Computed values

When an ultrathin sheet of FeOCl-type ZrNI (2L) is calculated with r2SCAN+D3(BJ), the hole mass (harmonic mean over directions) is 0.317 m_e.
When substitutional F on the O site (next to 2 Ta and 1 Y) in monoclinic YScTa₂O₈ [P2] (6.25% F doping) is calculated with r2SCAN+D3(BJ)-ATM, the net spin moment of the cell is 1 μB and the largest spin moment on one atom is 0.269 μB.
When rock-salt YSb(110) surface (13.0 Å slab) is calculated with optB88-vdW, the work function is 3.84 eV.
When cubic LiZn(001) surface [Fd3̄m] (4.5 Å slab) is calculated with rSCAN, the calculated band gap is 0.00 eV.